According to r²SCAN+rVV10, monoclinic Pd₃NiTi₄Hf₄ in Pm, No. 6 has a density of electronic states g(E) within roughly 0.4 eV on either side of the Fermi level of 0.939 states/eV per atom and a formation energy referenced to the Pnma phases of HfTiNi and HfTiPd of 2.808 meV/atom.
According to DFT (LDA), monoclinic Ga₃ZnHf₃ in C2/m, No. 12 has a density of electronic states g(E) within roughly 0.4 eV on either side of the Fermi level of 0.509 states/eV per atom.
At the r²SCAN+D3(BJ) level, the neutral Li interstitial in trigonal Sn₄VS₅Se₅ in P3m1, No. 156 (45-atom cell) shows a density of electronic states g(E) within roughly 0.4 eV on either side of the Fermi level of 0.282 states/eV per atom and a spin polarization near the Fermi level of 51.98 %.
According to DFT (r2SCAN), a neutral Pt-on-Pd antisite (site 3 of 3) in orthorhombic Pd₃PtFe₄ in Pmma, No. 51 (32-atom cell) has a density of electronic states g(E) within roughly 0.4 eV on either side of the Fermi level of 0.672 states/eV per atom, a spin polarization near the Fermi level of -62.27 %, a total spin magnetic moment of the cell of 55.89 μB and a largest single-site spin moment (m_max) of 3.309 μB.
According to r²SCAN+SOC, PtCu in Pmc21 has a density of electronic states g(E) within roughly 0.4 eV on either side of the Fermi level of 0.671 states/eV per atom.
According to SG4, substitutional Cl on the N site (next to 6 Mo) in trigonal AlMoTiN in P3̄m1, No. 164 (1 in 8) has a density of electronic states g(E) within roughly 0.4 eV on either side of the Fermi level of 0.531 states/eV per atom.
According to vdW-DF3-opt1, the neutral O interstitial in orthorhombic Si₃C in Cmcm, No. 63 (32-atom cell) has a density of electronic states g(E) within roughly 0.4 eV on either side of the Fermi level of 0.105 states/eV per atom.
At the DFT-PBEsol level, orthorhombic Ag₂Cu₃Rh₄ in Imm2, No. 44 shows a density of electronic states g(E) within roughly 0.4 eV on either side of the Fermi level of 1.148 states/eV per atom and a formation energy referenced to the I4/mmm phases of Rh₄Cu₅ and Rh₄Ag₅ of 29.09 meV/atom.
According to LDA+SOC, rhombohedral NiCo₂Ta in R3̄m, No. 166 has a density of electronic states g(E) within roughly 0.4 eV on either side of the Fermi level of 0.867 states/eV per atom.
At the SG4 level, monoclinic Sb₃TeSe in P2/m, No. 10 shows a density of electronic states g(E) within roughly 0.4 eV on either side of the Fermi level of 0.475 states/eV per atom.
At the DFT-PBEsol level, substitutional Sb on the Sn site (site 1 of 6) in monoclinic ordered Sn₀.₆Ge₀.₄ in C2, No. 5 (1 in 18) shows a density of electronic states g(E) within roughly 0.4 eV on either side of the Fermi level of 0.170 states/eV per atom.
According to SG4, tetragonal ordered CaCd₀.₂₅Hg₀.₇₅Ge in I4̄2m, No. 121 has a density of electronic states g(E) within roughly 0.4 eV on either side of the Fermi level of 0.307 states/eV per atom and a formation energy referenced to the P4/nmm phases of CaHgGe and CaCdGe of -2.425 meV/atom.
At the BEEF-vdW level, substitutional Ag on the Pd site in rhombohedral Ni₃PdCo₃ in R3, No. 146 (1 in 4) shows a density of electronic states g(E) within roughly 0.4 eV on either side of the Fermi level of 1.148 states/eV per atom, a spin polarization near the Fermi level of -70.49 %, a total spin magnetic moment of the cell of 28.62 μB and a largest single-site spin moment (m_max) of 1.753 μB.
According to PBEsol+D3(BJ), famatinite Cu₃SbS₄ has a density of electronic states g(E) within roughly 0.4 eV on either side of the Fermi level of 0.311 states/eV per atom.
According to r²SCAN+rVV10, FeW7B4 in Amm2 (far pair) has a density of electronic states g(E) within roughly 0.4 eV on either side of the Fermi level of 0.487 states/eV per atom, a spin polarization near the Fermi level of -4.41 %, a total spin magnetic moment of the cell of 4.936 μB and a largest single-site spin moment (m_max) of 2.493 μB.
At the OFR2 level, a neutral missing Se atom (site 2 of 3) in monoclinic ordered HfSe₁.₅Te₀.₅ in C2/m, No. 12 (24-atom cell) shows a density of electronic states g(E) within roughly 0.4 eV on either side of the Fermi level of 0.332 states/eV per atom.